K2Bi2PaS6 [C2/m]
functional: r²SCAN+rVV10
a-axis electron effective mass: 0.72 mₑ
electron effective mass along the b axis: 1.2 mₑ
effective electron mass along c*: 50 mₑ

caesium cyanate [Ima2, orthorhombic]
functional: DFT (r2SCAN)
electron effective mass along the b axis: 0.52 mₑ
m_e* along c: 0.53 mₑ
a-axis electron effective mass: 0.58 mₑ

Bi6Zn3Fe4O24 [P-1]
functional: r²SCAN+U
electron effective mass at 19° from the normal to the ab plane: 0.30 mₑ
effective electron mass m*_e (⊥ to that direction): 0.32 mₑ

C6H15BrN2O4 [P2_1, monoclinic]
functional: r²SCAN+rVV10
electron effective mass along the b axis: 7.3 mₑ
effective mass m_n* for electrons 15° away from the a axis: 17 mₑ
electron effective mass at 15° from the normal to the ab plane: 31 mₑ

SnTl2Cs2Br6 [C2/m, monoclinic]
functional: r²SCAN+rVV10
electron effective mass along the b axis: 0.36 mₑ
electron effective mass at 7° from the normal to the ab plane: 0.54 mₑ
effective mass m_n* for electrons 7° away from the a axis: 1.6 mₑ

PrOBr [P4/nmm]
functional: DFT (r2SCAN)
m_n* parallel to the (001) plane: 0.99 mₑ
m_e* along c: 0.87 mₑ

CsAgHfCl6 [P-31c]
functional: r²SCAN+rVV10
m_n* parallel to the (001) plane: 3.6 mₑ
m_e* along c: 38 mₑ

C10H10ClNO3 [P2_1, monoclinic]
functional: r²SCAN+rVV10
a-axis electron effective mass: 2.1 mₑ
electron effective mass along the b axis: 4.5 mₑ

Rb3OsO6H2 [P2_1/m, monoclinic]
functional: DFT (r2SCAN)
a-axis electron effective mass: 22 mₑ
electron effective mass along the b axis: 24 mₑ

MnBiCsSe3 [Cmcm, orthorhombic]
functional: r²SCAN+rVV10
m_e* along c: 0.092 mₑ
a-axis electron effective mass: 9.4 mₑ
electron effective mass along the b axis: 20 mₑ

alpha-mercury(I) molybdate
functional: r²SCAN+rVV10
electron effective mass at 23° from the normal to the ab plane: 0.26 mₑ
electron effective mass along the b axis: 1.5 mₑ
[10−1]-direction electron mass: 3.5 mₑ

C7H5CuN5O3 [P-1, triclinic]
functional: r²SCAN+rVV10
[1−10]-direction electron mass: 50 mₑ